According to PET-MAD-S 1.6 (machine-learned potential), In2GaSe3 (Immm) (remark: without LO-TO splitting) has a maximum zone-center phonon frequency (no LO-TO splitting) of 143 1/cm. According to GGA-PBE, ZrC (Fm-3m) (on the lattice of TaC) has a bulk modulus of 386 GPa. Experimentally, unstrained ZrC (NaCl type, Fm-3m) has a bulk modulus of 227.9 GPa.